DFT results

Pt3Zn2 (P-3m1, trigonal) by r2SCAN -> formation energy from the elements -0.38 eV atom⁻¹
CsCl-type TmAu (Pm-3m, cubic) by r2SCAN -> mean formation energy of a set of vacancies 1.19 eV
mazorite (tribarium phosphate), fluorine substituting for oxygen by r²SCAN, against HSE06's band edges -> donor ionization energy 2.55 eV, acceptor ionization energy 4.45 eV, depth ΔE of the deepest defect level from the closer of Ec and Ev 2.55 eV
LaPd12B6 (Cmc21) by r2SCAN -> K0 160 GPa
sodalite-type C4A3 by r2SCAN -> modulus of rigidity (G) 36 GPa, Young's modulus (Y) 96 GPa
Lu7Ru2Te2 (Imm2, orthorhombic) by r2SCAN (remark: the magnetic order is undecided) -> total magnetic moment per atom 0.00 μB/atom
CuVO3 (C2/c) by r2SCAN -> average volume per atom 14.8 Å3/atom
Co23Rh24InAs24 (Pm, monoclinic) by r2SCAN -> theoretical density 10.08 g/cm³, E_compound − E_competing phases 151 meV per atom, cohesive energy Ec 4.53 eV atom⁻¹, D(EF) 0.51 per eV per atom
Ca5Zr3F22 (P21212, orthorhombic), interstitial gallium by the study of a defect (r²SCAN, against HSE06's band edges) -> defect formation energy for a midgap Fermi level, minimized over the allowed atomic chemical potentials -0.12 eV, interstitial formation energy at mid-gap (elemental reference) -0.12 eV
CaHf2Ir3 (P-3m1, trigonal) by r2SCAN -> theoretical density 14.97 g/cm³, E_compound − E_competing phases 93 meV per atom, cohesive energy Ec 6.81 eV atom⁻¹, D(EF) 0.62 per eV per atom
FeNiCuGe2 (P3m1, trigonal) by r2SCAN (remark: the magnetic order is undecided) -> total magnetic moment per atom 0.00 μB/atom
Hf3Ru3SnAs2 (P-62m, hexagonal) by r2SCAN -> modulus of rigidity (G) 78 GPa, Young's modulus (Y) 206 GPa